Calculated properties

We ran r²SCAN on O-deficient orthorhombic Pca2_1 ZrO₂ with uncompensated vacancies on 3.12% of the O sites ((001)-oriented film under 0% in-plane biaxial strain, Zr₃₂O₆₂ cell, homogeneous polarization reversal in which the polar layers become spacers and the spacers become polar) (remark: not checked against measurements) and found that its switching barrier is 43.5 meV per formula unit, its energy of the reversed state relative to the start, with the dopants left in place is 14.1 meV per formula unit and its spontaneous polarization (half the charge switched along c) is 52.6 μC/cm².
We ran r²SCAN on Hf₀.₅Zr₀.₅O₂:Ba (Pca2₁, 3.12% cation-site substitution, 1.56% of O sites vacant for charge balance) (Zr₁₆Hf₁₅BaO₆₃ SQS (one configuration), (111) film strained biaxially by -3%, collective polarization reversal, anions crossing the cation planes, Pbcm-mediated) (remark: not checked against measurements) and found that its switching barrier is 122.6 meV per formula unit, its energy of the reversed state relative to the start, with the dopants left in place is -7.8 meV per formula unit and its spontaneous polarization (half the charge switched along c) is 62.6 μC/cm².
We ran GGA-PBEsol on ZrO₂ (orthorhombic, Pca21, polar) with 6.25% of the anions replaced by S (zero stress, Zr₃₂O₆₀S₄ supercell, lowest-energy unconstrained polarization switching path found for 32 formula units) (remark: not checked against measurements) and found that its switching barrier is 22.4 meV per formula unit.
We ran GGA-PBEsol on o-ZrO₂ (Pca2₁, polar) ((101) film at 0% in-plane biaxial strain, single-domain switching, polar and nonpolar (spacer) layers trading places) (remark: not checked against measurements; another path to the same state is lower) and found that its switching barrier is 72.0 meV per formula unit.
We ran r2SCAN+rVV10 on polar orthorhombic (space group No. 29) HfO₂ with Mg on 3.12% of cation sites, compensating V_O on 1.56% and uncompensated V_O on 1.56% of O sites (cell relaxed to zero stress, single Hf₃₁MgO₆₂ SQS, all units switched together via the tetragonal structure) (remark: not checked against measurements) and found that its switching barrier is 74.0 meV per formula unit, its energy of the reversed state relative to the start, with the dopants left in place is 19.1 meV per formula unit and its spontaneous polarization (half the charge switched along c) is 50.2 μC/cm².
We ran r2SCAN+rVV10 on polar orthorhombic (Pca21) HfO2 with Y on 6.25% of the cation sites and compensating vacancies on 1.56% of the O sites, with the dopants filling adjacent cation planes in turn, normal to the polar phase's c axis (stress-free, Hf30Y2O63 cell, uniform polarization reversal with oxygen crossing the cation planes, through Pbcm) (remark: not checked against measurements) and found that its switching barrier is 154.4 meV per formula unit, its energy of the reversed state relative to the start, with the dopants left in place is -0.1 meV per formula unit and its spontaneous polarization (half the charge switched along c) is 66.2 μC/cm².
We ran r2SCAN+rVV10 on polar orthorhombic (Pca21) ZrO2 with N on 3.12% of the anion sites and compensating vacancies on 1.56% of the O sites ((111) film at +2% biaxial strain, Zr32O61N2 cell, lowest unconstrained path found for polarization reversal in 32 formula units) (remark: not checked against measurements; its saddle is one of uniform reversal) and found that its switching barrier is 17.4 meV per formula unit.
We ran r²SCAN on polar orthorhombic (Pca21) Hf0.5Zr0.5O2 with Sc on 12.5% of the cation sites and compensating vacancies on 3.12% of the O sites ((111) film at 0% biaxial strain, one quasi-random Hf14Zr14Sc4O62 cell, lowest unconstrained path found for polarization reversal in 32 formula units) (remark: not checked against measurements) and found that its switching barrier is 23.6 meV per formula unit.